DFT results

With r2SCAN meta-GGA, we obtain for As on Ga's site near the interface of pseudomorphic In0.5Ga0.5As on InP(001) (8.1 Å into the In0.5Ga0.5As from interface 1, at a site bonded to 4 As) (remark: one site in one model; the same calculation in HSE06 missed its lab check) an effective correlation energy U (negative for negative-U behavior), charge state +1 of 0.30 eV and an effective correlation energy U (negative for negative-U behavior), charge state 0 of 0.88 eV. Calculations on an O atom (neighbours Ga at 1.84 Å (which has 4 O), Zn at 2.01 Å (4 O), In at 2.05 Å (5 O)) in In-Ga-Zn oxide (amorphous, 1:3:2 metal atomic ratio) (undefected host, quenched structure no. 5, broadening width 1 eV, energies corrected to reproduce the experimental peak in ZnO) with r²SCAN with half a core hole (remark: not checked against measurements; a learned potential made the glass) yield an O K-edge peak absorption cross section (single peak) of 1.39 Mb. With transition-state theory on r²SCAN+rVV10, we obtain for one Kr atom in glassy Zr2Al2O7 (at the limiting aperture of a single model cell, centered 1.01 Å from the closest atom of the undeformed glass, with a nearest contact of 2.64 Å from diffusant Kr to network O) (remark: not checked against measurements; a learned potential made the glass; bonds of the glass change; the gas only turns or shifts at the saddle; the barrier is only a lower bound for its path; a lower path may be missing; uncertain by an order of magnitude or more; a real film may be far more permeable) a base-10 logarithm of the gas permeability of that cell in mol/(m·s·Pa) at 25 °C in the dilute limit of -124.9, a base-10 logarithm of the gas permeability of that cell in mol/(m·s·Pa) at 200 °C in the dilute limit of -84.1 and a base-10 logarithm of the gas permeability of that cell in mol/(m·s·Pa) at 400 °C in the dilute limit of -63.4. Calculations on the H-decorated O vacancy close to the interface of HfO2 on Si(001) (1.1 Å deep in a-HfO2 from interface 1 (top (001) surface of Si)) with HSE06 hybrid DFT (remark: one site in one model; shallow levels aren't counted; includes a wider rearrangement of the stack; its depth differs with its charge) yield a stable charge state q for EF = EV (Si) of 1 e and a thermodynamically stable charge state for EF at the Si CBM of -1 e. Calculations on CCHCH2CHCCHCH2CO adsorbed on Pt(111) with rev-vdW-DF2 yield a total net Bader charge summed over the adsorbate atoms of -0.20 e, a change in work function due to adsorption of one adsorbate per 1.29 nm² of -1.03 eV and a maximum harmonic vibrational wavenumber of the adsorbate of 3030 cm-1. Calculations on a surface Si atom (bonded to 3 N, and to C of the adsorbate; 0.2 Å below the adsorbate-free surface's top heavy atom; one of 2 alike) beside adsorbed MgCp2 (with a ligand detached from its metal) on bare (0001)-oriented β-Si3N4 surface (adsorbed at a surface density of 0.67 × 10¹⁴ per cm²) with r²SCAN+rVV10 (remark: the surface is metastable, as it has a lower form; partly dissociated, with a bond stretched by over 18%; at best metastable, as a reacted form is lower) yield a d_min(Si–N) of 1.62 Å, a largest bond length d(Si–N) of 1.84 Å and a length of the Si-C bond to the adsorbed species of 1.93 Å. With PBEsol on HSE06 geometries, we obtain for the Nb-Zn pair (NbSn–ZnSn) in cassiterite (tin dioxide) (charge 0, spin 1/2, about Cs symmetry, nucleus: Sn with 6 O at 2.01 to 2.08 Å, 4.7 Å from the atom with the most spin) a net spin within the atom's Voronoi cell of -0.001 electrons. With r²SCAN with a full core hole, we obtain for an O atom (neighbours In at 2.07 Å (which has 5 O), In at 2.14 Å (6 O), In at 2.20 Å (6 O)) in amorphous In-Zn oxide (In:Zn = 2:1) (defect-free, quenched sample 5, 1 eV broadening, energy scale calibrated to ZnO's measured peak) (remark: not checked against measurements; a learned potential made the glass) a X-ray absorption cross-section σ at O K-edge peak 1 of 2 of 1.02 Mb and an absolute height of the 2nd of 2 peaks in the oxygen K-edge absorption spectrum of 0.61 Mb. With r²SCAN with HSE06 band edges, we obtain for the Au interstitial (Au_i) in rhombohedral barium titanate (remark: a lower state may be missing; spin-orbit coupling matters here, and is left out; less sure for a partly filled d or f shell; the host's gap is unsure) a (3+/+) transition level above the valence band of 2.27 eV and a (3+/+) transition level below the conduction band of 1.69 eV. With r²SCAN+rVV10, we obtain for the reaction Ga* + 3 F* + NH3(g) → GaF3(NH3)(g) at the added Ga atom (originally bonded to 6 F) on GaF3(01-12) with one added GaF3 unit (2.01 nm² cell) (remark: not checked against measurements) a total reaction energy per atom removed of 1.27 eV. Calculations on an In atom (bonded to 5 O and 1 H; to 5 O without the defect; 2.15 Å from the defect) at an O vacancy holding one H (charge -1; as H on metal; the missing O was bonded to 1 In and 2 Ga; nearest metals Ga at 1.8 Å, In at 2.4 Å, Ga at 2.8 Å, In at 3.4 Å and Ga at 3.5 Å) in In-Ga-Zn oxide (amorphous, 3:2:1 metal atomic ratio) with LAK on r²SCAN geometries (remark: such values missed their lab check, which had only other elements; a learned potential made the glass; it may ionize in a larger cell; metals trap two of the electrons, and in HSE06 such forms are almost never as stable as charge +1) yield a nuclear quadrupole interaction constant C_Q(¹¹⁵In) of 228 MHz. With harmonic transition-state theory on RPBE//rev-vdW-DF2, we obtain for the COH* → OH* + C* step on the Si-terminated (021) surface of ZrSi2 (axes c < a < b) a log₁₀ of the forward rate constant kf (s⁻¹) at 200 °C of 8.3, a log₁₀ of the forward rate constant kf (s⁻¹) at 300 °C of 9.0, a log₁₀ of the forward rate constant kf (s⁻¹) at 400 °C of 9.5 and a log10 kb (s⁻¹ per site, unit coverages) at 300 °C of -6.6.